Formula	Symmetry	Case	experiment	Theory	Remark	Result
zinc-blende gallium(III) arsenide	F-43m	-1.5% biaxial strain in the (001) plane	-	DFT-PBE	-	energy relative to the unstrained cell 3.719 meV/atom; mean in-plane stress, positive in tension -1.690 GPa
rock-salt yttrium monoselenide	-	+1.2% biaxial strain in the (001) plane	unstrained YSe (Fm-3m): band gap 0 eV (a metal, no gap)	DFT-PBEsol	-	calculated band gap 0.00 eV
Bi2SeTe2	-	free-standing 2D crystal	-	DFT-PBEsol	doubtful	ionization potential 5.85 eV
LaLiNi	P-62m	-3.6% uniaxial strain along [0001], other dimensions held	-	DFT-PBEsol	-	density of states within about 0.2 eV of the Fermi level 0.631 states/eV per atom
La5YO9	Cm	-3.6% biaxial strain in the (010) plane	-	DFT-PBEsol	-	lattice constant a 19.34 Å; lattice constant b 4.018 Å; lattice constant c 5.777 Å; density 6.859 g/cm³; mean distance to the nearest neighbour 2.324 Å; shortest distance from O to its first shell of neighbours 2.192 Å
C6Fe21Re2	Fm-3m	-	-	DFT-PBE	-	volume 9.8 Å³/atom
Al4AsN3	Amm2	-	-	DFT-PBE	-	volume 13.3 Å³/atom
CaHf2O6Sr	Imm2	-	-	revPBE	doubtful: it includes the strain energy of another functional's geometry	formation energy -3.14 eV/atom
spinel Cr2CuSe4	-	-	ordered moment 2.3179 μB (spinel, for Cr, 298 K, B site)	DFT-PBEsol	-	density of states within about 0.4 eV of the Fermi level 0.362 states/eV per atom; spin polarisation near the Fermi level 64.63 %; largest spin moment on one atom 2.881 μB
Ta3NbO10	Cm	+1.5% biaxial strain in the (100) plane	-	RPBE	doubtful	hole mass (harmonic mean over directions) 2.087 m_e
Ag2CdSiSe4	Fmm2	-	-	DFT-PBE	-	energy relative to the I-4 order 11.75 meV/atom
As4GaIn7P4	Pmm2	+0.8% biaxial strain in the (001) plane	-	DFT-PBE	-	lattice constant a 8.569 Å; lattice constant b 8.595 Å; lattice constant c 5.961 Å; density 4.906 g/cm³; mean distance to the nearest neighbour 2.566 Å; shortest distance from As to its first shell of neighbours 2.516 Å
tantalum phosphide	P-62m	-	-	PET-OMat-S (machine-learned potential)	-	shear modulus (Hill average) 38.59 GPa; Young's modulus (Hill average) 107.2 GPa; elastic constant C11 186.5 GPa; elastic constant C12 155.7 GPa; elastic constant C13 123.2 GPa; elastic constant C33 275.4 GPa
Zn4Se3Te	P3m1	-	-	DFT-PBE	-	hole mass (harmonic mean over directions) 0.245 m_e
cadmium metastannate	R32	-	-	DFT-PBE	-	electron effective mass 0.15 m_e
Hf2TiNb3N6	P3m1	-	-	DFT (LDA)	-	lattice constant a 3.090 Å; lattice constant c 15.11 Å; density 10.20 g/cm³; mean distance to the nearest neighbour 2.171 Å; shortest distance from Nb to its first shell of neighbours 2.184 Å; longest distance from Nb to its first shell of neighbours 2.215 Å
tantalum(V) oxide	Cmmm	-1.5% biaxial strain in the (010) plane	unstrained Ta2O5 (phase not stated): density 8.24 g/cm³	DFT (LDA)	-	lattice constant a 3.764 Å; lattice constant b 13.07 Å; lattice constant c 3.791 Å; density 7.867 g/cm³; mean distance to the nearest neighbour 1.914 Å; shortest distance from Ta to its first shell of neighbours 1.897 Å
Ge4Ni3Pd	Pm	-	-	DFT-PBEsol	-	volume 13.8 Å³/atom
NbSi4W	Amm2	+2.4% biaxial strain in the (010) plane	-	PET-OMAD-S (machine-learned potential)	-	volume 14.4 Å³/atom
germanium diselenide	I-42d	-	GeSe2 (P21/c): band gap 2.5 eV (crystalline)	HSE06@PBE	-	calculated smallest direct gap 2.499 eV
Pb2S3SeSn2	R3m	+3.6% shear strain between [0001] and [1-100]	-	DFT-PBE	-	mean distance to the nearest neighbour 2.861 Å; shortest distance from Se to its first shell of neighbours 2.892 Å; longest distance from Se to its first shell of neighbours 3.289 Å
ordered GaAs0.25P0.75	P-43m	-	-	DFT-PBE	-	electron effective mass 0.09 m_e
ZrSnS3Se	P3m1	+1.5% uniaxial strain along [1-100], other dimensions held	-	HSE06@PBE	-	calculated smallest direct gap 2.109 eV
Al3AsSb2	Imm2	-2% biaxial strain in the (001) plane	-	DFT-PBE	-	lattice constant a 4.206 Å; lattice constant b 12.61 Å; lattice constant c 6.169 Å; density 4.055 g/cm³; mean distance to the nearest neighbour 2.544 Å; shortest distance from Sb to its first shell of neighbours 2.658 Å